According to SOGGA, the rubidium oxide RbO$_8$ (space group P4/mmm) has a N(E) within ~0.4 eV of E$_F$ of 0.404 states/eV per atom. According to vdW-DF-C09, the (100) surface of Ta-Mo compound TaMo$_{10}$ (space group C2/m) (film 5.6 angstroms in thickness) has a vacuum work function of 3.40 eV. According to HSE12s, a neutral Y interstitial in YMo2Si2C (space group P4/mmm) (48-atom cell) has a N(E) within ~0.4 eV of E$_F$ of 0.392 states/eV per atom. According to HSE06, SrIn2Ge2O8 (space group P-3) has a theoretical energy gap of 3.97 eV. At the PBEsol level, a neutral Zn-on-Cu antisite (14-fold site) in TaCu3Zn2 (space group P4/mmm) (24-atom cell, from the pure elements) shows a formation enthalpy of 0.13 eV. At the r2SCAN level, the (100) surface of Hf-Ti-Ni compound HfTiNi$_2$ (space group P2$_1$/m) (film 9.5 angstroms in thickness) shows a N(E) within ~0.2 eV of E$_F$ of 0.672 states/eV per atom. According to HSE06, an iodine substitutional on tellurium (6-fold site) in pilsenite (Bi$_4$Te$_3$) (space group R-3m) (sublattice concentration 1/12) has a theoretical occupied-unoccupied gap of 0.000 eV. At the r²SCAN+D3(BJ)-ATM level, a chlorine substitutional on selenium (next to 4 Hg) in mercury zinc selenide Hg$_2$ZnSe$_3$ (space group P3m1) (sublattice concentration 1/12) (remark: doubtful) shows a substitution energy E$_{sub}$ of -0.05 eV. According to PET-MAD-S 1.6 (machine-learned potential), the lithium lead fluoride Li$_2$PbF$_6$ (space group P-31m) has an isotropic shear modulus μ (Hill approximation) of 36.56 GPa, a polycrystalline Young's modulus (Hill) of 91.39 GPa, a C$_{11}$ of 99.15 GPa, a C$_{12}$ of 32.48 GPa, a C$_{13}$ of 44.68 GPa and a C$_{33}$ of 109.1 GPa. According to PBEsol, neutral cobalt on the niobium site in Heusler NbCo$_2$Al (32-atom cell, μ$_i$ = μ$_i$(pure element)) has a formation enthalpy of 1.43 eV. At the mTASK level, Sr$_2$SiO$_4$(001) surface (space group Fddd) (film 9.7 angstroms in thickness) (remark: doubtful: the result may have an error that comes from the set-up or the analysis) shows a theoretical smallest direct gap of 5.781 eV. According to HSE06, a neutral vacant vanadium site in V-Ir-Rh compound VIrRh$_2$ (space group P4/mmm) (32-atom cell, μ$_i$ = μ$_i$(pure element)) (remark: doubtful: it includes the strain energy of another functional's geometry) has a formation enthalpy of 4.11 eV.